{"compound": "melt-quenched amorphous InGaZnO4 (quench rate 270 K/ps)", "system": "O atom (bonded to 1 In, 1 Ga and 2 Zn; 2.97 Å from the defect) at an O vacancy holding two H (charge 0; as two H on metals; the missing O was bonded to 1 In, 1 Ga and 2 Zn; nearest metals Ga at 1.9 Å, Zn at 2.1 Å, Zn at 3.1 Å, In at 3.3 Å and In at 3.4 Å)", "method": "r2SCAN meta-GGA", "remark": "not checked against measurements; a learned potential made the glass; includes a lasting rearrangement of the glass; with the core hole its sign may differ", "O 1s binding energy shift in the initial-state approximation, relative to the O mean in the pristine film [eV]": -0.06, "change in the atom's initial-state O 1s binding energy on introducing the defect [eV]": 0.06}